First-principles data

We ran PBEsol on Zn replacing Rh (site 1 of 3) in Ru2Rh3Co3 (P3m1, No. 156) (Zn doping level: 16.7%) and found that its largest spin moment on one atom is 1.785 μB.
When Te replacing Sb in CuAu-I-type Ga2AsSb (substitution level 1/8) is calculated with MACE-MPA-0 (machine-learned potential), the substitution energy is -0.2 eV.
We ran LDA on Sb replacing S (site 6 of 10) in a sheet of Hf2ZrNb2S10 (Sb doping level: 5%) (remark: doubtful) and found that its work function is 5.7 eV.
When a neutral Zr vacancy (site 1 of 2) in Hf2Zr3N5 (C2/m, No. 12) (30-atom simulation cell) is calculated with r2SCAN, the density of states within about 0.4 eV of the Fermi level is 0.244 states/eV per atom.
We ran LAK on a two-dimensional structure of Sb2Se2Te (R3m, No. 160) (3-layer-thick film) (remark: doubtful) and found that its electron affinity is 5.2 eV.
When the (11-20) surface of HfTiTaN3 (P3m1) (9.2 Å film) is calculated with PET-OMAD-S (machine-learned potential), the surface energy is 2.5 J/m².
We ran PBEsol on ZrTi2N3(001) surface (Immm, No. 71) (t_film = 13.9 Å) and found that its density of states within about 0.2 eV of the Fermi level is 0.378 states/eV per atom.
When Ge replacing Al (site 1 of 2) in Al2B3N5 (Cm, No. 8) (substitution level 1/6) is calculated with PBEsol, the lattice constant a is 9.052 Å, the lattice constant b is 2.754 Å, the lattice constant c is 6.916 Å, the mean distance from the doped site to its 4 nearest neighbours is 1.869 Å and the change in volume per atom is 0.496 %.
When 3R-copper indium oxide(11-20) surface (t_film = 6.6 Å) is calculated with r²SCANh, the calculated band gap is 1.3 eV.
When bcc indium(110) surface (t_film = 13.2 Å) is calculated with PBE, the density of states within about 0.2 eV of the Fermi level is 0.565 states/eV per atom.
We ran r²SCAN+rVV10 on a two-dimensional structure of BiSbSe3 (R3m, No. 160) (2-layer-thick film) and found that its calculated band gap is 0.6 eV.
We ran PBEsol on r-TiAl2 and found that its density of states within about 0.4 eV of the Fermi level is 0.454 states/eV per atom.
When Hf2SnGeO8 (Cmmm, No. 65) is calculated with HSE06@PBE, the calculated widest gap near the Fermi level is 3.815 eV and the calculated gap between filled and empty levels is 3.815 eV.
We ran PBE on L10 NiPt (remark: doubtful: it includes the strain energy of another functional's geometry) and found that its energy of mixing from Ni and Pt in the Fm-3m structure is -92.43 meV/atom.
We ran PBEsol on Ni3Sn2Sb2(110) surface (C2/m, No. 12) (t_film = 11.4 Å) and found that its calculated band gap is 0.0 eV.
When S replacing Te (next to 6 In) in In2GaTe3 (P-3m1, No. 164) (substitution level 1/12) is calculated with PBEsol, the substitution energy is -0.1 eV.